- a-TiSi2O6, one CO2 molecule, at one cell's bottleneck, in a ring of 3 Ti, 3 Si and 6 O atoms, centred 2.28 Å from the nearest atom of the undisturbed glass, closest contact O to O 2.58 Å, at the transition state: r2SCAN+rVV10 (remark: a learned potential made the glass; for the intact gas, which may also react with the glass) overall charge on the molecule by Bader partitioning -0.05 e, maximum intramolecular bond distance 1.170 angstrom, largest single-atom displacement of the glass network 0.47 angstrom, deformation energy of the glass 0.44 eV